SevenNet-0 (machine-learned potential) predicts that Ge2SnTe4 in C2/m, #12 has an energy of formation of -0.14 eV/atom.